First-principles data

MnCaCl4 (P2/m, monoclinic) | r2SCAN+rVV10 | computed E_g 3.25 eV
ordered LaIn0.25Ga0.75 (11-20) (R-3m, rhombohedral), film thickness 10.6 Å | PET-MAD-S 1.6 (machine-learned potential) (remark: doubtful: the cells may differ in a second way, such as a distortion that only some of them made, so their differences needn't come from the stated change) | surface energy per unit area 0.85 J/m2
IrNb3 (Pm-3n, cubic), manganese incorporated on the iridium sublattice, 1 in every 8 substituted | r2SCAN | lattice parameter along the a axis 5.140 angstrom | mean dopant-site bond length (CN = 12) 2.841 angstrom | per-atom volume change ΔV/V_0 -0.532 %
FeLa2BaS5 (I4/mcm, tetragonal), neutral vacancy on the lanthanum sublattice, 36-atom supercell, elemental reference states | MACE-MPA-0 (machine-learned potential) | defect formation enthalpy ΔH_f 5.24 eV
CsAcS2 (R3m) | PBEsol | electron effective mass m* 0.59 m_e
TlHg2CsTe4 (I222, orthorhombic) | PBEsol | median optical transition energy 2.905 eV
MgAs2O6 (P-31m, trigonal), neutral vacancy on the arsenic sublattice, 27-atom supercell, elemental reference states | WC (remark: doubtful: it includes the strain energy of another functional's geometry) | defect formation enthalpy ΔH_f 10.64 eV
Bi2Sb2STe5 (Cm, monoclinic), two-dimensional crystal, layer count 1 | rev-vdW-DF2 | E_form -0.14 eV per atom
Al3PtRhRu (010) (Amm2, orthorhombic), film thickness 4.2 Å | PBEsol | D(E) averaged from about 0.2 eV below to about 0.2 eV above E_F 0.629 states/eV per atom
H2Cd2O3 (P-3m1, trigonal), two-dimensional crystal, layer count 2 | HISS | computed E_g 3.19 eV
IrCo4Ag3 (P3m1), (11-20) surface, 5.3 Å film | BLYP | workfunction 4.01 eV
HfCuNS (R-3m, rhombohedral) | PBEsol | elastic stiffness c13 100.1 GPa | elastic stiffness c33 235.8 GPa | elastic stiffness c44 72.02 GPa | Hill-averaged Poisson ratio 0.327 | v_L (polycrystal) 5.231 km s⁻¹ | shear sound speed (polycrystalline) 2.650 km s⁻¹